Calculated properties

lithium hexafluorohafnate (P-31m, no. 162)
functional: r²SCAN
remark: without LO-TO splitting
highest Γ-point phonon frequency: 591 cm⁻¹

HfNb3Si2Ge2 (Pm)
functional: LAK
electronic DOS in a window of about ±0.2 eV centered on the Fermi energy: 0.504 states/eV per atom